| formula | system | functional | remark | isotropic ⁵⁷Fe hyperfine coupling a [MHz] | axial ⁵⁷Fe hyperfine coupling b (A∥ = a + 2b) [MHz] |
|---|---|---|---|---|---|
| GaN | Fe_i, charge +2, spin 2, about Cs symmetry, nucleus: Fe with 3 N at 1.93 to 2.08 Å and 6 Ga at 2.31 to 2.60 Å, part of the defect and with the most spin | PBEsol on HSE06 geometries | transition-metal guests' couplings missed their lab check; the orbital term is left out, and may be large | -12.3 | 4.34 |
| Si | Fe_Si, charge -1, spin 5/2, about Td symmetry, nucleus: Fe with 4 Si at 2.39 Å, part of the defect and with the most spin | DD-PBE0 on HSE06 geometries | transition-metal guests' couplings missed their lab check; the orbital term is left out, and may be large | -4.69 | 0.00 |
| 4H-CSi | Fe_i, 4H polytype, charge +1, spin 3/2, about C3v symmetry, nucleus: Fe with 6 C at 2.08 to 2.37 Å and 6 Si at 2.15 to 2.48 Å, part of the defect and with the most spin | PBEsol on HSE06 geometries | transition-metal guests' couplings missed their lab check; the orbital term is left out, and may be large | -12.5 | 3.33 |
| rutile (O2Ti) | Fe_Ti, charge +2, spin 2, about Cs symmetry, nucleus: Fe with 6 O at 1.76 to 1.91 Å, part of the defect and with the most spin | HSE | transition-metal guests' couplings missed their lab check; the orbital term is left out, and may be large | -12.2 | -0.88 |